Simulation summary

formula, symmetry, case, theory, remark, energy of formation [eV]
InB4Sb5, Cm, "neutral antimony vacancy (next to 2 B), supercell size: 30 atoms, reference: pure elements", PBEsol, -, 0.62
AgCo4Ta, F-43m, "neutral oxygen at an interstitial site, supercell size: 24 atoms, reference: pure elements", optB86b-vdW, doubtful: it includes the strain energy of another functional's geometry, -1.05
In3RhCa2, P6_3/mmc, "neutral rhodium vacancy, supercell size: 36 atoms, reference: pure elements", BEEF-vdW, doubtful: it includes the strain energy of another functional's geometry, 1.92
Al7Ag4Ca3, P-1, "neutral calcium vacancy (17-fold site), supercell size: 28 atoms, reference: pure elements", r2SCAN+D3(BJ), -, 2.76